{"compound": "amorphous SiO₂ with 4.1 OH per 100 Å² of surface", "system": "RuO4 adsorbed on a full inhibitor layer of benzotriazole (bound by benzotriazole + OH* → C6H4N3* + H2O; 2.1 per nm²), less one molecule per cell,, slab cell with a surface area of 1.45 nm²", "method": "optB88-vdW//r2SCAN+rVV10", "remark": "not checked against measurements; one patch of a glass that a learned potential made; the reference layer relaxed to a lower form; the slab has a lower form", "molecular adsorption energy, E(surface + molecule) − E(surface) − E(molecule) [eV]": -0.57}